Computed values

Calculations on Ti3W (space group P63/mmc) with r2SCAN yield a density of 8.13 g/cm³, an energy above competing phases of 222 meV/atom, a cohesive energy of 5.31 eV/atom and a states at Fermi level of 1.65 per eV per atom.
Calculations on TmTh2Pt2AgPbSn2 (space group P3m1) with HSEsol yield a density of 11.59 g/cm³ and an energy above competing phases of 31 meV/atom.
With r2SCAN, we obtain for Zn₈Si₁₈O₄₁(BO₃)₂ (space group #1) a density of 3.00 g/cm³, an energy above competing phases of 30 meV/atom and a cohesive energy of 5.91 eV/atom.
Calculations on Pt₃B₂ (space group #167) with r2SCAN yield a density of 16.41 g/cm³, a cohesive energy of 6.13 eV/atom and a states at Fermi level of 0.129 per eV per atom.
Experimentally, SnSe2 (P-3m1) has a cohesive energy of 3.03 eV per atom (heats of formation). Experimentally, SnSe2 (trigonal, P-3m1) has a density of 6.01 g/cm³. With r2SCAN+rVV10, we obtain for tin(IV) selenide (space group #122) a density of 5.03 g/cm³ and a cohesive energy of 3.33 eV/atom.
Calculations on 2H-CuCoO₂ with r2SCAN+U yield a density of 6.52 g/cm³ and an energy above competing phases of -16 meV/atom.
Calculations on NaSnN (space group P63mc) with r2SCAN+rVV10 yield a density of 4.96 g/cm³, an energy above competing phases of 18 meV/atom and a cohesive energy of 3.34 eV/atom.
Experiment gives TiP2O7 (cubic, Pa-3) a density of 3.106 g/cm³ (x-ray data). With r2SCAN+rVV10, we obtain for titanium(IV) pyrophosphate (space group #100) a density of 2.61 g/cm³ and a cohesive energy of 5.78 eV/atom.